DFT results

Task: estimate the r2SCAN ΔSCF on r2SCAN+rVV10 geometries result for a surface Ga atom (bonded to 4 O, and to N of the adsorbate; 1.1 Å below the adsorbate-free surface's top heavy atom) beside the adsorbed product of the step O-In(NMe2)2* + H2O → O-In(NMe2)(OH)* + HNMe2 (earlier: In(NMe2)3 monomer binds at O-H and loses NMe2 as HNMe2) on amorphous InGaZnO4 surface with OH at an areal density of 6.9 nm⁻² (surface concentration Γ = 0.86 nm⁻²) (remark: its lab check passed, but had no case like this; one small patch, and a learned potential made the glass; the surface is metastable, as it has a lower form; its calibration, in a metal, may not carry over; the product may have lower forms).
Answer: Ga 2p3/2 binding energy (referenced to the vacuum level of the adsorbate-free surface, calibrated to one measured line) 1121.87 eV